First-principles data

Q: What does hybrid DFT (HSE06) give for the (001) surface of MnNi2 (space group I41/amd) (10.8 Å film)?
A: The work function is 4.41 eV.

Q: What does DFT (r2SCAN) give for the (110) surface of Ta8Ir (space group I4/mmm) (6.8 Å film)?
A: The work function is 4.86 eV.

Task: estimate the HSE12 result for NiAg2Al5 (11-20) (space group R3m) (slab thickness = 5.7 Å) (remark: doubtful: the cells may differ in a second way, such as a distortion that only some of them made, so their differences needn't come from the stated change).
Answer: work function 4.36 eV

Task: estimate the DFT (r2SCAN) result for Sc2RuZn4 (100) (space group P4/nmm) (slab thickness = 16.7 Å).
Answer: work function 4.08 eV

Q: What does DFT (r2SCAN) give for the (110) surface of Ir8Cu (space group I4/mmm) (5.7 Å film)?
A: The work function is 5.47 eV.

Q: What does DFT-LDA give for FePTe (001) (space group P21/c) (slab thickness = 5.5 Å)?
A: The work function is 4.66 eV.

Task: estimate the r2SCAN+SOC result for MoRu2Al (110) (space group P4/mmm) (slab thickness = 4.2 Å).
Answer: work function 4.80 eV

Q: What does DFT (PBEsol) give for the (010) surface of MgIn2 (space group Cm) (10.0 Å film)?
A: The work function is 3.73 eV.

Task: estimate the DFT (PBEsol) result for ScV2 (110) (space group I4/mmm) (slab thickness = 9.0 Å).
Answer: work function 4.03 eV

Q: What does DFT (r2SCAN) give for TiSi2-type RuAl2 (001) (slab thickness = 8.8 Å)?
A: The work function is 4.53 eV.

Task: estimate the rVV10 result for a 2D form of Ni5SiSe2 (space group I4/mmm) (2L).
Answer: work function 4.74 eV

Q: What does DFT (r2SCAN) give for Ni3Cu2Ga (11-20) (space group P-3m1) (slab thickness = 7.9 Å)?
A: The work function is 4.87 eV.

Task: estimate the HSE12 result for the (11-20) surface of SrRuGe3 (space group P63/mmc) (12.3 Å film).
Answer: work function 4.11 eV

Task: estimate the DFT (r2SCAN) result for RuSn2 (100) (space group I4/mcm) (slab thickness = 12.7 Å).
Answer: work function 4.39 eV

Task: estimate the DFT (PBEsol) result for TiCoAs (010) (space group Pnma) (slab thickness = 7.3 Å).
Answer: work function 4.38 eV

Q: What does vdW-DF-C09 give for a (100) film of TaRuRhGe (about 8 Å thick, with Pt for the outermost Rh)?
A: The work function is 4.66 eV.